Simulation summary

| Formula | Space group | Case | Functional | Remark | Result |
|---|---|---|---|---|---|
| TaMo3S8 | - | sheet | revPBE | - | calculated VBM–CBM gap 0.00 eV |
| TaNbP2 (010) | Cm | 8.3 Å thick film | PBEsol | - | ⟨d_NN⟩ 2.457 Å; vertical distance between the film's topmost and bottommost nuclei 6.633 Å; shortest interatomic contact 2.371 Å |
| 4H-SiC (10-10) | - | H-terminated 10.7 Å slab | PBEsol | - | EA 2.52 eV |
| Si3N4 | - | (0001) film, about 7 Å thick, with P for the outermost N | PBEsol | - | valence band maximum below the vacuum level 5.83 eV |
| Zr5Al2C3 | C2/m | B(C) (site 1 of 2), site fraction 1/9 | PBEsol | - | substitution energy E_sub 1.30 eV |
| wolframite-type ScTaO4 | P2/c | Ta(Sc)^{0}, relative to the pure elements, supercell of 24 atoms | r2SCAN+D3(BJ)-ATM | doubtful: it includes the strain energy of another functional's geometry | energy of formation 4.94 eV |
| HfSnS4 (110) | Imma | 7.7 Å thick film | PBEsol | - | ⟨d_NN⟩ 2.439 Å; vertical distance between the film's topmost and bottommost nuclei 5.893 Å; shortest interatomic contact 2.399 Å |
| Mo4S3Te5 | Cm | Te(i)^{0}, relative to the pure elements, supercell of 24 atoms | LDA | doubtful: it includes the strain energy of another functional's geometry | energy of formation 2.20 eV |
| Mg4SiGe3N8 | P1 | - | PBEsol | - | electron effective mass 0.28 m_0 |
| BaSrO2 | - | (11-20) film, about 8 Å thick ({110} on the underlying cubic axes), with Pb for the outermost Ba | PBE | - | EA 1.35 eV |
| W3MoO12 | P4 | - | PBE | - | calculated largest gap near E_F 0.584 eV; calculated energy of the lowest unoccupied state relative to the highest occupied state 0.584 eV |
| CdInAlO4 | Imma | P(O) (next to 1 Al, 1 Cd and 2 In), site fraction 1/16 | r2SCAN | - | substitution energy E_sub 6.64 eV |
| BaTiNi2Sb2 (11-20) | R3m | 8.5 Å thick film | MACE-MPA-0 (machine-learned potential) | - | surface energy σ 0.88 J/m2 |
| HfNbCrN3 (11-20) | P3m1 | 7.9 Å thick film | PBE | doubtful | E_vac − E_F 3.53 eV |
| Bi2InSbTe6 | - | freestanding sheet | PBE | doubtful | valence band maximum below the vacuum level 5.26 eV |
| FeTi2S2Se2 (110) | C2/m | 9.7 Å thick film | PBEsol | doubtful | surface energy σ 1.00 J/m2 |
| Sc2InAlO6 | R3 | Cd(Al), site fraction 1/4 | r2SCAN | - | total magnetization of the cell 1 μB; largest single-site spin moment (m_max) 0.129 μB |
| MgCdZn4O6 | P3m1 | V(O)^{0} (site 1 of 6), 36-atom supercell | LDA | - | calculated largest gap near E_F 1.128 eV; calculated energy of the lowest unoccupied state relative to the highest occupied state 1.128 eV |
| Ni2PAs (11-20) | P-6m2 | 8.7 Å thick film | PBEsol | - | E_vac − E_F 5.06 eV |
| MgZn2CdO4 | Pm | - | PBEsol | - | directionally averaged hole effective mass (harmonic mean) 0.525 m_0; Hill shear modulus 32.93 GPa; Young's modulus (Voigt–Reuss–Hill average) 90.89 GPa; maximum phonon frequency at Γ (simulation cell) 556.0 cm⁻¹; E_mix (ref. MgZn3O4 and MgCd3O4, both Pm) 18.32 meV/atom; Poisson's ratio ν_H in the Hill approximation 0.380 |
| tapiolite FeTa2O6 (100) | - | 7.2 Å thick film | AM05 | doubtful: it includes the strain energy of another functional's geometry | surface energy σ 1.09 J/m2 |
| NbCoTe2 | P2_1/c | freestanding sheet, 1-layer slab | PBE | - | calculated VBM–CBM gap 0.00 eV |
| ZrTa2C3 (001) | Immm | 14.5 Å thick film | r2SCAN | doubtful: it includes the strain energy of another functional's geometry | surface energy σ 3.86 J/m2 |
| SbSI | Pnma | Se(S), site fraction 1/8 | PBE+D3(BJ) | - | substitution energy E_sub 0.22 eV |